DFT results

r2SCAN+D4 predicts that Li3Se4 in P-6m2 has a shear modulus of 10 GPa and a Young's modulus of 27 GPa.
r²SCAN gives ZrIrIn in P-62m a shear modulus of 60 GPa and a Young's modulus of 161 GPa.
r2SCAN+rVV10 predicts that InRhS3 in R3c has a shear modulus of 52 GPa and a Young's modulus of 134 GPa.
r2SCAN+rVV10 gives Ca2(O2)F2 in C2/m a shear modulus of 46 GPa and a Young's modulus of 118 GPa.
r2SCAN+rVV10 gives ZnGaAlSiN4 in Pc a shear modulus of 124 GPa and a Young's modulus of 311 GPa.
r²SCAN gives CoNi8 in I4/mmm a shear modulus of 111 GPa and a Young's modulus of 285 GPa.
PBEsol predicts that Tb3PS2 in Immm has a shear modulus of 59 GPa and a Young's modulus of 148 GPa.
r²SCAN predicts that Sr2LaAlGe2O9 in P3m1 has a shear modulus of 133 GPa and a Young's modulus of 325 GPa.
r2SCAN+U predicts that K5Cu3O4 in P21 has a shear modulus of 10 GPa and a Young's modulus of 27 GPa.
r²SCAN predicts that ZrBeBC in P-3m1 has a shear modulus of 200 GPa and a Young's modulus of 461 GPa.
r²SCAN gives VW3 in Fm-3m a shear modulus of 125 GPa and a Young's modulus of 329 GPa.
r²SCAN gives LiCa4Al6Ge6 in Im-3m a shear modulus of 24.5 GPa and a Young's modulus of 62.7 GPa.
r²SCAN predicts that LiScSi in Pnma has a shear modulus of 49 GPa and a Young's modulus of 118 GPa.
r2SCAN+rVV10 gives Fe3RuS8 in P2/m a shear modulus of 131 GPa and a Young's modulus of 311 GPa.
r2SCAN+U gives Ni4MnO5 in R-3m a shear modulus of 98 GPa and a Young's modulus of 254 GPa.
r²SCAN predicts that Co3Si2P4 in P21/c has a shear modulus of 119 GPa and a Young's modulus of 290 GPa.
r²SCAN predicts that Mg4Sn3O10 in P-1 has a shear modulus of 86 GPa and a Young's modulus of 217 GPa.
r²SCAN predicts that half-Heusler MgCuSn has a shear modulus of 41 GPa and a Young's modulus of 104 GPa.
r²SCAN predicts that Cd2Si3Se8 in P-4 has a shear modulus of 16 GPa and a Young's modulus of 40 GPa.
r²SCAN gives Cu6Zn6Al in Fmm2 a shear modulus of 69 GPa and a Young's modulus of 175 GPa.
PBEsol gives Mg2CoB6 in Pmma a shear modulus of 153 GPa and a Young's modulus of 361 GPa.
r2SCAN+D3 gives Ba2CdTaO6 in Fm-3m a shear modulus of 62 GPa and a Young's modulus of 160 GPa.
r²SCAN gives Cu2Ag6Zn3Si2 in Pmma a shear modulus of 32 GPa and a Young's modulus of 88 GPa.
r²SCAN predicts that Cu4CdSn in P63mc has a shear modulus of 35 GPa and a Young's modulus of 95 GPa.